At the r2SCAN+rVV10 level, monoclinic Rb2FeI4 in No. 4 shows a V/N of 42.3 A^3/atom.
At the hybrid DFT (HSE06) level, monoclinic CsLaTiO4 in No. 11 shows a theoretical energy band gap of 5.37 eV.
According to DFT (PBE), monoclinic Na2NbF7 in No. 5 has a magnetic moment of 0.00 Bohr magnetons per atom.
According to r2SCAN+U, monoclinic Sr4Sn3VO12 in No. 4 (remark: the magnetic order is undecided) has a magnetic moment of 0.05 Bohr magnetons per atom.
According to hybrid DFT (HSE06), tetragonal LiBSe2 in No. 122 has a V/N of 17.6 A^3/atom.
According to r2SCAN+U, monoclinic SrLa3ZnNiO8 in No. 8 has a V/N of 13.4 A^3/atom.
At the r2SCAN+rVV10 level, monoclinic Te2S7 in No. 5 shows a theoretical density of 3.30 g cm⁻³, an energy above the convex hull of competing phases of 38 meV/atom and a cohesion energy of 2.91 eV per atom.
According to DFT (r2SCAN), LaLuWO6 in P21 has a theoretical density of 7.52 g cm⁻³, an energy above the convex hull of competing phases of 14 meV/atom and a cohesion energy of 6.96 eV per atom.
According to r2SCAN+rVV10, triclinic LiNiF3 in No. 1 has a theoretical energy band gap of 3.24 eV.
According to PBEsol+U+V (U and V by linear response), monoclinic Li2NiF5 in No. 12 (element: Ni) has a highest PBEsol+U+V on-site magnetic moment of 0.87 μ_B.
At the r2SCAN+U, from the elastic constants level, monoclinic Na3Mn2SbO6 in No. 12 shows a polycrystalline longitudinal sound velocity of 6.17 km s⁻¹, a polycrystalline shear wave velocity vs of 3.54 km s⁻¹ and a θD from the elastic constants Cij of 511 K.
At the DFT (r2SCAN) level, MnSbF8 in P21 shows a theoretical density of 3.55 g cm⁻³, an energy above the convex hull of competing phases of 23 meV/atom and a cohesion energy of 3.83 eV per atom.